Task: estimate the DFT-HSE06 result for Br5ClCs2Hf in I4mm (remark: doubtful: it includes the strain energy of another functional's geometry).
Answer: ΔHf -1.95 eV atom⁻¹